Calculated properties

Task: estimate the DFT-PBE result for NaCeSe2 (R-3m).
Answer: formation enthalpy -1.6 eV atom⁻¹